Computed values

formula; space group; case; method; remark; result
bixbyite In2O3; Ia-3; complex of an oxygen self-interstitial and hydrogen in an interstitial position (O(i)–H(i)), overall spin moment 1 μB when the defect charge is +2, 0 μB when it is +1, metastable arrangement when it is +1; DFT-r2SCAN; "the pair isn't bound at some charges; such energies were too low in their lab check"; photon energy of vertical emission on electron capture at charge +2, if radiative 0.59 eV
beta-Ga2O3; -; complex of an indium substitutional on gallium and a calcium substitutional on gallium (In(Ga)–Ca(Ga)), charge +1, spin 1, on the Ga site with 6 O at a mean 2.00 Å and the Ga site with 6 O at a mean 2.00 Å, about C1 symmetry, nucleus: O with 2 Ga at 1.90 to 2.07 Å and 1 Ca at 2.31 Å, 3.67 Å from the atom with the most spin; r2SCAN on HSE06 geometries; -; "oxygen-17 quadrupole coupling constant (QCC) -11.4 MHz; spin-up minus spin-down electron count in the atom's Voronoi cell 0.716 electrons"
silicon (100) surface in the 2×1 reconstruction with one hydrogen atom bonded to each dimer atom; -; "O atom (in C6H14O3V; bonded to C and V; one of 2 alike) of the adsorbed product of the step Si-H* + VO(OiPr)3 → Si-VO(OiPr)2* + iPrOH, surface coverage 0.85 nm⁻²"; HSE06 ΔSCF on r2SCAN+rVV10 geometries; "not checked against measurements; the product may have lower forms; less sure, as electrons probably drifted into a level that the hole pulls down"; core-level O 1s binding-energy shift (relative to O bonded to C and V in gaseous VO(OiPr)3) -0.71 eV
otherwise uncovered (110) surface of AlSb; -; "reaction H2(g) + CH3* → H* + CH4(g) (exchange with a surface group; the molecule's H atom bonds to the surface group's C atom, and the rest of the molecule stays on the surface) at a surface Al atom, H on an adjacent Sb, 1.61 nm² surface cell"; ωB97M-V//r2SCAN+rVV10; not checked against measurements; "activation barrier relative to the adsorbed state 1.58 eV; ΔE‡ measured from the infinitely separated reactants 1.44 eV; reverse barrier from the adsorbed products 1.58 eV; overall energy barrier including desorption (largest rise from any state to a later one) 1.58 eV"
hafnon (HfO4Si); -; cobalt substitutional on hafnium (Co(Hf)), charge -3, spin 1, about C2v symmetry, nucleus: O with 1 Si at 1.60 Å, 1 Hf at 2.10 Å and 1 Co at 2.15 Å, 2.15 Å from the atom with the most spin, mean of 2 alike; DFT-HSE06; -; site-projected net spin of p character (PAW sphere) 0.005 electrons
polar orthorhombic (Pca21) HfO2 with La on 6.25% of the cation sites and Nb on 6.25% of the cation sites; -; clamped to the polar phase's (001) plane at 0% biaxial strain, in its own lowest orientation, one quasi-random Hf28La2Nb2O64 cell; r2SCAN+rVV10; not checked against measurements; ΔE relative to the polar Pca2_1 film 0.0 meV per formula unit
monoclinic O2Zr; -; complex of an yttrium substitutional on zirconium and a magnesium substitutional on zirconium (Y(Zr)–Mg(Zr)), charge 0, spin 1/2, about C1 symmetry, nucleus: Y with 7 O at 2.17 to 2.40 Å, part of the defect, 3.23 Å from the atom with the most spin; DFT-HSE06; -; "spin-up minus spin-down electron count in the atom's Voronoi cell 0.004 electrons; site-projected net spin of p character (PAW sphere) 0.003 electrons; d contribution to the site's PAW-sphere spin magnetisation 0.003 electrons; f-electron spin density integrated over the atomic PAW sphere 0.001 electrons"
substitutional Cl on Cu sites at the θ-CuAl2 (112)[1-10] symmetric tilt boundary; -; areal solute density 1.21 atoms/nm²; RPBE; "not checked against measurements; may include another fault beside the boundary; a lower structure may exist"; segregation energy at the most favorable site relative to the corresponding bulk CuAl2 site, negative if segregating -1.33 eV
gas-phase ligand exchange Mo((CH3)3CN)2(N(CH3)2)2 + BH3 → MoH((CH3)3CN)2(N(CH3)2) + BH2N(CH3)2; -; -; ωB97X-D3(BJ); -; "length of the newly formed Mo–H bond in the first product 1.72 angstrom; Mayer's bond order for the new molybdenum-hydrogen bond in the first-listed product 0.90; q_Mo (Hirshfeld, product 1) 0.65 e; r_B–N (new bond in product 2) 1.39 angstrom; second-product Mayer bond order for the newly created B–N bond 1.45; Hirshfeld charge on B in the second product 0.10 e"
amorphous SiO2 with 1.4 free OH per nm²; -; "etch step (*O)SiF3 + HF(g) + H2O(g) → *OH + H2O(g) + SiF4(g) (HF breaking the last Si-O back bond, with H2O as the proton's relay; once the site has reacted with 2 HF), at the Si that starts bonded to F at 1.56, F at 1.57, F at 1.58 and O at 1.59 Å, whose 1.59 Å bond breaks, 1.45 nm² cell"; HSE06-D3(BJ)//r2SCAN+rVV10 with a CCSD(T) cluster correction; "r2SCAN+rVV10 missed its lab check on barriers; one patch of a glass that a learned potential made; one site of one small amorphous model; the surface is metastable, as it has a lower form"; "activation barrier relative to the adsorbed reactants 0.59 eV; transition-state energy minus the sum of the isolated reactant energies -0.54 eV; reverse barrier from the adsorbed products 0.49 eV; overall energy barrier (largest increase from any state to a subsequent one, including desorption) 1.18 eV"
wurtzite GaN; P63mc; P on N's site next to a vacancy of N, net spin 1 μB at charge 0 and 0 μB at charge -1; HISS + one-dimensional multiphonon theory with HSE06 coupling; "depends on where the coupling is taken; such values missed their lab check badly, and real capture can be far faster"; direct MPE electron capture cross section at 300 K (initial charge 0) 1.2e-15 cm²
a Si dangling bond (backed by two Si and one O) near the interface of HfSiO4 on Si(001); -; 0.7 Å into the Si from interface 1, the upper (001) face of Si against HfSiO4, total charge 0, reaction: Si-H + HF → Si-F + H2; RPBE + transition-state theory with a kT/h prefactor; "one path at one site in one model; not checked against measurements"; "log10 of the ZPE-corrected forward rate constant in s⁻¹ at 125 °C 9.3; log10 of the ZPE-corrected forward rate constant in s⁻¹ at 400 °C 11.0; log10 kr (s⁻¹, ZPE-corrected, T = 125 °C) -5.4; log10 kr (s⁻¹, ZPE-corrected, T = 400 °C) 2.3"
hydroxylated α-Al2O3(0001) slab bearing 15.3 bridging OH per square nanometer of surface; -; "band of the antisymmetric C-H stretch of CH3 bonded to C (mixed with the C-H stretch of CH2 bonded to two C; 2 modes per cell) at the reacting site after the step O-H* + Si(nPr)Cl3 → O-Si(nPr)Cl2* + HCl, A_cell = 1.4 nm²"; r2SCAN+rVV10; "such values missed their lab check in r2SCAN+rVV10; the product may have lower forms"; "ω_harm (lowest mode of the band) 3055 cm^-1; harmonic wave number of the uppermost mode in the band 3063 cm^-1; vibrational wavenumber (harmonic, probing field normal to the surface) 3055 cm^-1; harmonic IR band position for light polarized parallel to the surface 3063 cm^-1"
amorphous indium gallium zinc oxide with an atomic ratio of In:Ga:Zn = 4:2:3; -; "In atom (bonded to 5 O; 2.71 Å from the defect) at interstitial H (charge +1; as a hydroxyl; nearest metals In at 2.6 Å, In at 2.7 Å, In at 2.8 Å, In at 2.9 Å and Ga at 3.1 Å)"; DFT-r2SCAN; "not checked against measurements; a learned potential made the glass; without the cell's charged background, about 0.2 eV higher per unit of positive charge; with the core hole its sign may differ"; "In 1s XPS binding energy shift (initial-state approximation) referenced to the mean of all In sites in the defect-free film 0.33 eV; In 1s BE shift (initial state only, same atom, defective minus pristine) 0.24 eV"
bare hexagonal La2O3(0001); -; "C atom (in C2H6N; bonded to 3 H and N, and to La of the surface; C-N 1.47 Å, C-surface La 3.06 Å) of the adsorbed product of the step Hf(NMe2)4 → Hf(NMe2)3* + NMe2*, coverage 0.83 per nm²"; HSE06 ΔSCF on r2SCAN+rVV10 geometries; "not checked against measurements; the product may have lower forms; a little less sure, as it converged slowly"; C 1s core-level shift (CLS) vs. C bonded to 3 H and N in gas-phase TDMAH, averaged over 8 such atoms -1.07 eV
reaction SiH4* → SiH3* + H* on Si-terminated tetragonal MoSi2(112) precovered with 1.8 C6H6 per nm²; -; lateral cell area: 1.65 nm²; harmonic transition-state theory on RPBE//rev-vdW-DF2; an adsorbed state may be short-lived; log10 of the reverse rate constant in s⁻¹ at 300 °C, per site at unit coverages 3.4
conversion of adsorbed C2H2 and adsorbed oxygen into adsorbed CHC and adsorbed OH on Rh(100); -; -; r2SCAN+rVV10//rev-vdW-DF2; the same calculation in rev-vdW-DF2 missed its lab check; activation energy relative to the separately adsorbed reactants 1.37 eV
Si3Ge (space group P-4m2) in which In replaces 3.12% of the Ge atoms (3.8×10²⁰ cm⁻³); -; chemically ordered alloy, periodic neutral impurities, r2SCAN lattice of the undoped host, spin-orbit coupling neglected; TASK on r2SCAN geometries; not checked against measurements; "energy of the VBM above the Fermi level for the undoped host at the same hole concentration, assuming rigid bands 0.209 eV; density of states at the Fermi energy for a rigid-band model of the pristine host with equal hole density 3e+21 per eV per cm³"
aqueous HF etching of the Ge-O bond in a Ge(GeH3)3-OGeH3 cluster modelling native germanium oxide; -; plus 3 explicit H2O, etchant conc. 1 M, proceeding associatively; LC-ωPBE-D3(BJ)/SMD//B3LYP-D4; "this method missed its lab check; rough, as its top isn't a saddle"; "free energy of activation ΔG_act (25 °C, max. rise from reactants or any prior minimum) 63.4 kJ mol⁻¹; log10 of the pseudo-first-order Eyring rate constant per bond in s⁻¹ at 25 °C and 1 mol/L etchant 1.7"
Mo; Im-3m; kink in the step along [-111] on the (211) surface, unreconstructed, from the vicinal (15 5 8) surface with kinks 8.1 Å apart and terraces 10.6 Å wide, for the Mo atom with 13 neighbours within 3.25 Å; DFT-PBEsol; -; "displacement u⊥ from the bulk lattice site (normal to the vicinal plane, positive outwards) 0.03 angstrom; average relative bond-length change Δd/d_bulk -0.7 %; centroid of the occupied d-projected DOS with respect to EF -2.90 eV"
oxygen interstitial close to the amorphous HfO2/amorphous Al2O3 interface; -; site 3.2 Å deep on the a-HfO2 side of interface 2, coordination 1 Al + 1 Hf + 1 O for q = +2, 1 Al + 2 Hf for q = -2; DFT-HSE06; "one site in one model; a metastable level; its depth differs with its charge; this method missed its lab check; includes rebonding"; "E − EV of amorphous HfO2 for the vertical -1 → -2 transition 3.65 eV; relaxation energy after the vertical transition from charge -1 to -2 2.33 eV; ΔQ between the relaxed geometries of charge states -1 and -2 18.9 amu^½ Å"
RuH2(PF3)4 adsorbed on H-precovered Ru(0001) with 10.1 H atoms per nm²; -; lateral cell area: 1.59 nm²; optB88-vdW//rev-vdW-DF2; "the same calculation in rev-vdW-DF2 missed its lab check on clean surfaces; an adsorbed state may be short-lived; it may split as it lands; the search may have missed a lower arrangement of the layer"; adsorbate binding energy (negative = attractive) -0.79 eV
Al vacancy in the interfacial region of pseudomorphic Al0.5Ga0.5N on GaN(0001); -; 1.6 Å deep on the Al0.5Ga0.5N side of interface 1 with Ga-polar (0001) GaN, 4 N neighbours; TASK; "one site in one model; shallow levels aren't counted; the defect moves or rebonds away from this site"; "stable charge state at the VBM of GaN 3 e; q(EF = E_CBM), GaN -3 e"
thermal ALD of TiSi2 on Si/Ti-terminated C54-TiSi2(131) (axes a < b < c) from Ti(CH3)Cl3, then SiH4, then H2; -; doses: 10 Pa for 2 s then 100 Pa for 10 s then 100 Pa for 10 s, with 5 s purges; a mean-field microkinetic model on RPBE//rev-vdW-DF2 (worse than guessing on published processes); "this model missed its lab check; growth from the precursor alone may be false; the model has no sink for the precursor's carbon, so any that stays limits growth; some by-products' volatility is assumed; saturation is unsure, as dense layers rebuild the surface; self-limited growth"; "net areal density of Si atoms added per cycle at 300 °C 1.6 atoms/nm²; net areal density of Ti atoms added per cycle at 300 °C 0.79 atoms/nm²; net areal density of Si atoms added per cycle at 400 °C 4.1 atoms/nm²; net areal density of Ti atoms added per cycle at 400 °C 2.1 atoms/nm²"